rev-vdW-DF2 run on In4Te2SeS [Cm], sheet, 1 layer finished: computed smallest valence-to-conduction band gap at the same k-point = 0.902 eV